DFT results

DFT (r2SCAN) run on HfZrAs [Pnma] finished: calculated band gap Eg = 0.00 eV
DFT (r2SCAN) run on tetragonal Pd14AgSb [P4/mmm] finished: calculated band gap Eg = 0.00 eV
DD-r2SCANH run on orthorhombic K2LiAlP2 [Ibam] finished: calculated band gap Eg = 3.25 eV
DFT (r2SCAN) run on orthorhombic Tb2Co2In [Cmmm] (remark: 4f levels left out) finished: calculated band gap Eg = 0.00 eV
hybrid DFT (HSE06) run on cubic CaPb31Se32 [Pm-3m] finished: calculated band gap Eg = 0.74 eV
r2SCAN+U run on KBrF4 [I4/mcm] finished: calculated band gap Eg = 3.80 eV
hybrid DFT (HSE06) run on trigonal Pb2CdBr6 [P-3] finished: calculated band gap Eg = 3.94 eV
DFT (r2SCAN) run on orthorhombic HfTi2N [C2221] finished: calculated band gap Eg = 0.00 eV
hybrid DFT (HSE06) run on monoclinic SrCaYRuO6 [P21] finished: calculated band gap Eg = 2.45 eV
hybrid DFT (HSE06) run on orthorhombic RbInTe [Cmcm] finished: calculated band gap Eg = 0.20 eV
r2SCAN+rVV10 run on orthorhombic ScGe [Cmcm] finished: calculated band gap Eg = 0.00 eV
TASK run on rock salt YN finished: calculated band gap Eg = 1.14 eV [observed: band gap 1.5 eV]